Crystal; Space group; Case; Theory; Remark; Result
manganese iron boride MnFe₃B₄; Pm; -1% equibiaxial strain in (001); PBEsol; -; "density of states within about 0.2 eV of the Fermi energy 0.612 states/eV per atom; spin polarization ratio near the Fermi energy -68.51 %; largest atomic spin magnetic moment 1.584 Bohr magnetons; E_strain 2.518 meV atom⁻¹; average in-plane normal stress (+ tensile, − compressive) -4.901 GPa"
intermetallic FePt₂Ni; P4/mmm; uniaxially strained by +2% along [001]; MS2; -; "density of states within about 0.2 eV of the Fermi energy 0.630 states/eV per atom; average v_F 4.330 10⁵ m/s; spin polarization ratio near the Fermi energy -54.23 %; largest atomic spin magnetic moment 3.298 Bohr magnetons"
ZrBr₃ (zirconium(III) bromide); P6₃/mcm; +1.6% equibiaxial strain in (11-20); optB88-vdW; doubtful; density of states within about 0.2 eV of the Fermi energy 0.423 states/eV per atom
CsCl-type CaPd; -; -; LDA; -; density of states within about 0.2 eV of the Fermi energy 0.390 states/eV per atom